Calculated properties

La migration by the vacancy mechanism in Ta2N (P-31m) (on Ta's site, paired with a vacancy of Ta) was studied in RPBE on r2SCAN geometries (remark: not checked against measurements), where its vacancy–solute binding energy, positive for attraction equals 0.79 eV.
Within rev-vdW-DF2//r2SCAN+rVV10, the reaction 1/2 O2(g) → O(surface) on H-passivated Ge(100)-(2×1), one H per dimer atom, with 1.6 O per nm² adsorbed (1.28 nm² cell) (remark: r2SCAN+rVV10 missed its lab check on metals; a rebuilt layer, which a real surface needn't reach) is found to have an integral reaction energy at this coverage, averaged from zero coverage of -2.53 eV and a mean energy change of the reaction on going from 0.8 nm⁻² to this coverage of -2.61 eV.
The reaction Si-C + CH3OH → Si-OCH3 + H-C of one molecule with one Si-C bond in Si42C10O64 model of amorphous silicon oxycarbide containing 9 at.% carbon and no hydrogen (at one 1.93 Å bond picked as typical, with the attacked Si bonded to 2 O and 2 C, and the leaving C to 4 Si at angles of 109°, 113° and 117° to the bond, in the product) was studied in r2SCAN+rVV10 (remark: the glass is a bond-switching model; other bonds change too), where its distance between the attacked Si and the leaving C equals 3.84 Å, its Si–O_mol distance at the attacked Si equals 1.89 Å, its distance between the O of the molecule and the transferred H equals 4.32 Å and its interatomic distance between the departing C and the migrating H equals 1.10 Å.
V migration by the vacancy mechanism in MoSi2 (I4/mmm) (on Mo's site, paired with a vacancy of Mo) was studied in optB86b-vdW on r2SCAN geometries (remark: the same calculation in r2SCAN missed its lab check; may not be converged with the cell's size; an upper bound), where its activation energy of diffusion at a fixed vacancy concentration equals 5.88 eV.
gaseous TaF2(OH) (name: difluoro(hydroxo)tantalum) was studied in binary-encounter-Bethe (BEB) theory on G0W0 levels//ωB97X-D3(BJ) (remark: not checked against measurements), where its 50 eV total electron ionisation (EI) cross-section equals 8.57 Å², its 70 eV total electron ionisation (EI) cross-section equals 9.32 Å², its 100 eV total electron ionisation (EI) cross-section equals 9.39 Å², its 200 eV total electron ionisation (EI) cross-section equals 7.99 Å², its 500 eV total electron ionisation (EI) cross-section equals 5.01 Å² and its 1000 eV total electron ionisation (EI) cross-section equals 3.12 Å².
The (N_O + Hf_Zr) complex in monoclinic zirconium oxide (P2_1/c) (charge +2, spin 1/2, on the O site with 3 Zr at a mean 2.09 Å, about C1 symmetry, nucleus: N with 1 O at 1.38 Å, 1 Zr at 2.16 Å and 1 Hf at 2.24 Å, part of the defect and with the most spin) was studied in r2SCAN on HSE06 geometries (remark: in a test radical the isotropic part was over 25% off the all-electron value), where its isotropic hyperfine parameter A_iso of ¹⁴N equals 57.4 MHz and its axial part b of the ¹⁴N hyperfine interaction (A∥ = a_iso + 2b) equals 40.0 MHz.
Within HSE06, the (Vac_Zn + Ag_Zn) complex in zinc(II) oxide (charge 0, spin 1/2, about Cs symmetry, nucleus: Ag with 4 O at 1.89 to 2.29 Å, part of the defect, 4.58 Å from the atom with the most spin) is found to have a ∫(ρ↑ − ρ↓) dV over the atom's Voronoi cell of 0.000 electrons.
the Ge-Ge bond-breaking step in germanium etching by aqueous F⁻ (cluster model Ge(GeH3)(OH)2-GeH3) (4 further explicit waters, etchant at 1 mol/L, associative path) was studied in PBE0-D3(BJ)/SMD//B3LYP-D4 (remark: this method missed its lab check; ωB97M-V's barriers for Ge and SiGe are far above those from measured etch rates), where its ΔG‡ at 25 °C (maximum rise in G from the reactants or any prior minimum) equals 106.8 kJ mol⁻¹ and its log10 of the Eyring rate constant per bond (s⁻¹) at 25 °C and 1 M etchant equals -5.9.
the dissociation step SiH(CH3)3(ad) → SiH(CH3)2(ad) + CH3(ad) on Mo(110) precovered with 7.1 × 10¹⁴ CH3/cm² (1.12 nm² cell) was studied in harmonic transition-state theory on RPBE//rev-vdW-DF2 (remark: the layer rearranges into a higher form than its reference, and a lower one may exist; only an estimate, as no saddle converged; may be too fast, as any rise to the separated fragments isn't counted; the reactant is unbound in this method, so this means little), where its base-10 logarithm of the forward reaction rate constant in s⁻¹ at 200 °C equals -26.8, its base-10 logarithm of the forward reaction rate constant in s⁻¹ at 300 °C equals -20.5 and its base-10 logarithm of the forward reaction rate constant in s⁻¹ at 400 °C equals -16.0.
heavily doped GaSb (F-43m) with 3.12% substitution of Ga by Mg ([Mg] = 5.5×10²⁰ cm⁻³) (periodic array of neutral dopants, at the undoped r2SCAN+rVV10 lattice, no spin-orbit coupling) was studied in r²SCAN (remark: not checked against measurements), where its band velocity renormalization v/v_undoped at the Fermi surface (corrected for Brillouin-zone folding) equals 0.97, its unfolded spectral weight at the Fermi level equals 96 %, its Mg character of the band at the Fermi surface equals 0.4 % and its projected weight of the undoped band on the atom to be replaced, at the Fermi surface equals 0.7 %.
Within rev-vdW-DF2 on r2SCAN+rVV10 geometries, the reaction Mg-O + H2 → Mg-H + H-O of one molecule with one Mg-O bond in amorphous MgSiO3 (lowest found in a search over such bonds) (remark: barely checked against measurements; a learned potential made the glass; probably about 0.2 eV too low, to judge by coupled cluster on molecules; the search is unsure in glasses with a metal; includes a lasting rearrangement of the glass; a higher saddle may lie on the way) is found to have an energy of the activated complex relative to the free gas and the bare glass of 1.31 eV.
Reacted SF4 (split into S (on W) and 4 × F (on W)) on pristine tungsten (110) substrate (coverage 0.88 per nm²) was studied in r2SCAN on r2SCAN+rVV10 geometries (remark: other products may be lower), where its Φ (with adsorbate) equals 4.97 eV.
Within r²SCAN, C on O's site next to N on O's site in HfZrO4 (Pc) (polar orthorhombic phase, Hf and Zr in alternate (001) planes, charge +3, at a 4-fold site of O and a 3-fold site of O, C1 symmetry, atom: the defect's C, with 1 N, 1 O, 2 Hf and 1 Zr as neighbours) (remark: the structure may be metastable in r2SCAN) is found to have a largest eigenvalue of the on-site force-constant matrix (all other atoms held fixed) of 52.6 eV/Å², an intermediate principal value of the onsite force-constant tensor Φii (all other atoms clamped) of 35.4 eV/Å² and a minimum principal value of the onsite force-constant tensor Φii (all other atoms clamped) of 8.72 eV/Å².
thermal ALD of NiSi on Ni/Si-terminated NiSi(010) (axes b < a < c) from Ni(acac)2, then SiH3Cl (doses: 10 Pa for 2 s then 100 Pa for 10 s, with 5 s purges, acac: acetylacetonate) was studied in a mean-field microkinetic model on rev-vdW-DF2 (worse than guessing on published processes) (remark: this model missed its lab check; the precursor already loosens a ligand as it lands; the model has no sink for the precursor's carbon, so any that stays limits growth; saturation is unsure, as dense layers rebuild the surface; no growth of NiSi, with solid SiO2 favoured; that may be false, as this functional puts deposition too far uphill), where its net Ni atom uptake per ALD cycle at 100 °C equals 0.00 atoms/nm², its net Si atom uptake per ALD cycle at 100 °C equals 0.00 atoms/nm², its net Ni atom uptake per ALD cycle at 400 °C equals 0.00 atoms/nm² and its net Si atom uptake per ALD cycle at 400 °C equals 0.00 atoms/nm².
the reaction TiCp2* → Ti(Cp)* + (Cp)* on N/Ti-terminated TiN(100) was studied in r2SCAN+rVV10//rev-vdW-DF2 (remark: this method puts whole depositions too far uphill), where its reaction energy with each species adsorbed separately equals 0.19 eV.
SOCl2 on clean monoclinic HfO2(-111) (coverage 0.76 per nm², intact) was studied in r2SCAN+rVV10 (remark: partly dissociated, with a bond stretched by over 18%; at best metastable, as a reacted form is lower in r2SCAN+rVV10), where its shortest Cl-Hf bond length between adsorbate and surface equals 2.57 Å, its shortest O-Hf bond length between adsorbate and surface equals 2.36 Å, its shortest S-O bond length between adsorbate and surface equals 1.57 Å, its largest change in S-Cl bond length on adsorption equals 0.490 Å and its largest change in S-O bond length on adsorption equals 0.029 Å.
A Te_P center in gallium(III) phosphide (in its lowest form at each charge) was studied in r²SCAN (remark: not checked against measurements), where its ΔV_rel (q = +1, EF = EV) equals 16.6 Å^3, its relaxation volume for q = +1, EF at the CBM equals 13.6 Å^3, its strain derivative of the defect formation energy, dE_f/dε, for biaxial tension in the (001) plane, q = +1, EF at the VBM equals -105 meV/% and its rate of change of formation energy with axial tensile strain, stress applied along [110] only, charge +1, electron chemical potential at the valence band maximum equals -51 meV/%.
Within DD-PBE0 on HSE06 geometries, C on Si's site next to interstitial Li in alpha-quartz SiO2 (P3221) (charge 0, spin 1/2, about C1 symmetry, nucleus: C with 3 O at 1.32 to 1.40 Å, part of the defect and with the most spin) is found to have an isotropic ¹³C hyperfine coupling constant of 493 MHz, a dipolar part of the ¹³C hyperfine interaction, (A∥ − A_iso)/2 of 74.5 MHz and a ∫(ρ↑ − ρ↓) dV over the atom's Voronoi cell of 0.692 electrons.
Randomly placed Mo atoms on Ni sites in NiAl (Pm-3m) (11.8 per 100 lattice sites, or 24% of the Ni sites, atoms at rest, averaged over directions) was studied in PBEsol + Kubo-Greenwood, where its residual resistivity ρ0 equals 121 uOhm cm and its ρ_res/c (c = defect concentration) equals 10 μΩ cm per % of sites.
gaseous NiCl2(tmeda)⁺ (quartet, cation of: dichloro(tetramethylethylenediamine)nickel) was studied in ωB97M-V//ωB97X-D3(BJ) (remark: a ground state's spin is unsure), where its electronic energy of the doublet relative to the quartet equals 0.12 eV.
cubic niobium metal (Im-3m) (in tension along [100], other stresses relaxed) was studied in PBEsol (remark: past the first instability in r2SCAN), where its true stress in tension at 5% strain equals 7.99 GPa.
One P atom captured by the Si monovacancy in cubic cobalt disilicide (Fm-3m) (P next to 4 Co and 6 Si, including the vacancy's formation, P taken from PH3 with release of H2, removed Si referred to the pure element) was studied in r²SCAN (remark: not checked against measurements), where its E_sol (no ZPE) equals 0.02 eV and its E_sol (with ZPE) equals -0.16 eV.
Within r2SCAN+rVV10, the reaction O-H* + TiCl4 → O-TiCl3* + HCl (first ligand exchange) on hydroxylated hexagonal La2O3(0001) with a surface OH concentration of 10.0 × 10¹⁴ cm⁻² (1.20 nm² cell) is found to have a Ti–O distance for the bond formed in the reaction, in the product of 1.66 Å.
The band of the umbrella of CH3 bonded to Al (one mode per cell) at the reacting site after the step SiMe3* → SiMe2* + Me* (earlier: SiMe3(NMe2) dissociates at its bond to NMe2) on pristine Al(111) slab (1.1 nm² cell) was studied in PBEsol (remark: such values missed their lab check in r2SCAN+rVV10; the product may have lower forms), where its harmonic frequency ω equals 1125 cm^-1.
An O atom (bonded to 2 Ga and 1 Zn; 3.10 Å from the defect) at interstitial H (charge -1; as H on metal; nearest metals Ga at 1.6 Å, Ga at 2.7 Å, Zn at 2.7 Å, Zn at 3.0 Å and Zn at 3.3 Å) in amorphous 1:2:1 indium-gallium-zinc oxide was studied in r²SCAN (remark: such values missed their lab check; a learned potential made the glass; usually not the lowest form at this charge), where its NQCC C_Q for ¹⁷O equals 5.03 MHz and its asymmetry parameter η of the electric field gradient tensor equals 0.22.
An N atom (in C5H16NSi, which has no bond to the surface; bonded to H, 2 C and Si) of reacted SiMe3(NMe2) (turned into C5H16NSi (with H from the slab, with no bond to the surface)) on GaAs(100)-(2×2), ending in As dimers with one H each (coverage 0.78 per nm²) was studied in r2SCAN on r2SCAN+rVV10 geometries (remark: other products may be lower), where its N Bader charge (ground state) equals -1.42 e, its Bader charge on N in the core-hole state, including the charge of the hole equals -1.30 e and its Bader electrons gained by the adsorbate upon core-hole creation (overestimates the charge transfer) equals 0.28.
Within PBEsol ΔSCF on HSE06 geometries, a Si atom (bonded to 3 O at 1.62 to 1.67 Å and 1 Si at 2.51 Å; 1.4 Å from the defect's centre; 2.4 Å into the amorphous SiO2 from the Si/SiO2 interface at the channel's upper face) at an O vacancy (charge 0; 2.2 Å into the amorphous SiO2 from the Si/SiO2 interface at the channel's upper face) in a stack of ZrO2/SiO2 on a (001)-oriented silicon substrate (remark: atoms' shifts narrowly missed their lab check; one small model of the interface; the frozen core made Si's shifts 12% too large in test molecules; includes this model's interface dipole) is found to have a ΔEB(Si 2p) referenced to the mean EB inside the Si without the defect of 2.89 eV, a Si 2p core-level shift in the initial-state approximation, relative to the average for atoms inside the silicon in the absence of the defect of 1.45 eV and a screening contribution to the Si 2p binding-energy shift with respect to the average inside the silicon without the defect of 1.44 eV.
the reaction Ir(hfac)(CO)2* → Ir(CO)2* + hfac* on Ir(211) precovered with 7.7 O per nm² (1.82 nm² cell, hfac: hexafluoroacetylacetonate) was studied in harmonic transition-state theory on RPBE//rev-vdW-DF2 (remark: may be too fast, as any rise to the separated fragments isn't counted; the reactant is unbound in this method, so this means little), where its base-10 logarithm of the forward reaction rate constant in s⁻¹ at 200 °C equals 1.5, its base-10 logarithm of the forward reaction rate constant in s⁻¹ at 300 °C equals 3.6 and its base-10 logarithm of the forward reaction rate constant in s⁻¹ at 400 °C equals 5.1.
gaseous WF5(SH) (name: pentafluoro(sulfanyl)tungsten) was studied in binary-encounter-Bethe (BEB) theory on G0W0 levels//ωB97X-D3(BJ) (remark: not checked against measurements), where its kiz (Maxwellian, Te = 2 eV) equals 1.1e-16 m³/s, its kiz (Maxwellian, Te = 3 eV) equals 1.2e-15 m³/s, its kiz (Maxwellian, Te = 5 eV) equals 1e-14 m³/s and its kiz (Maxwellian, Te = 10 eV) equals 6.7e-14 m³/s.
The band of the Si-H stretch of SiH bonded to two Ge and Si (one mode per cell) at the reacting site after the step SiH3CH3(g) → SiH2CH3* + H* (at the two atoms of one dimer (bare Si and bare Si)) on clean Si0.25Ge0.75(001)-2×1 (2.5 nm² cell) was studied in rev-vdW-DF2 (remark: the product may have lower forms), where its mean bond distance of the stretching bonds equals 1.508 Å.
The (H_i + Ca_Al) complex in alpha-aluminium oxide (R-3c) (charge +2, spin 1, about C1 symmetry, nucleus: O with 3 Al at 1.87 to 1.97 Å, 1 O at 2.14 Å and 1 Ca at 2.16 Å, 5.79 Å from the atom with the most spin) was studied in HSE06, where its ¹⁷O principal hyperfine coupling constant (smallest in magnitude) equals 4.54 MHz, its oxygen-17 hyperfine interaction tensor eigenvalue with the middle absolute value equals 4.74 MHz, its ¹⁷O A-tensor eigenvalue of largest magnitude equals -108 MHz and its core-polarization contribution to the ¹⁷O isotropic hyperfine coupling constant equals 31.5 MHz.
A Ga atom (neighbours O at 1.87, 1.87, 1.94, 1.99 and 2.07 Å; nearest metal In at 3.20 Å) in a-InGaO (In:Ga = 3:1) (defect-free, quenched sample 5) was studied in HSE06 ΔSCF on r2SCAN geometries (remark: not checked against measurements; a learned potential made the glass), where its Ga 2p core-level binding energy shift relative to the Ga average in the defect-free film equals 0.22 eV.